Calculated properties

Within r²SCAN, substitutional Mn on the Si site at a perfect 60° dislocation in silicon (Si) (Fd-3m, No. 227) (Burgers vector 1/2⟨110⟩, line along ⟨110⟩, glide plane (111), core structure: glide set, with a 5/7 ring and its core atoms paired along the line, one defect per 15.4 Å of line) is found to have a distance from Mn to its nearest atom (in the bulk, charge 0) of 2.41 Å, a Löwdin charge of Mn (in the bulk, charge 0) of 0.85 e, a Hirshfeld moment of Mn (in the bulk, charge 0) of 3.49 μB and a relaxation volume (in the bulk, charge 0) of 2.8 Å³. Within r²SCAN, substitutional Mn on the In site at the P-core 30° Shockley partial in indium(III) phosphide (InP) (F-43m, No. 216) (Burgers vector 1/6⟨112⟩, line along ⟨110⟩, glide plane (111), core structure: glide set, with its core atoms paired along the line, one defect per 16.7 Å of line) is found to have a distance from Mn to its nearest atom (in the bulk, charge -1) of 2.46 Å, a Löwdin charge of Mn (in the bulk, charge -1) of 1.09 e and a Hirshfeld moment of Mn (in the bulk, charge -1) of 4.35 μB.